First-principles data

fcc Au, (111) face, 11.8 Å thin film
functional: MS2
calculated energy band gap: 0.00 eV
measured: bulk Au (Fm-3m): band gap = 0 eV (a metal, no gap)

Zr3SSe5 (Cm)
functional: PBE+D3(BJ)
modulus of rigidity (Hill average): 26.72 GPa
VRH-averaged elastic modulus E: 64.54 GPa
VRH Poisson's ratio: 0.207